Simulation summary

compound & symmetry & case & functional & volume [Å^3/atom] \\
\hline
rhombohedral MgLa$_2$SiO$_6$ & R-3, No. 148 & (0001) in-plane biaxial strain of -1.2% & HSE06 hybrid DFT & 10.8 \\
cubic BaSrBiSbO$_6$ & F-43m, No. 216 & - & PET-MAD-S 1.6 (machine-learned potential) & 15.5 \\
TiCo3CuAl & Amm2 & - & DFT (PBEsol) & 11.7 \\
MoCo2Al3 & P4/mmm & - & r2SCAN meta-GGA & 12.5 \\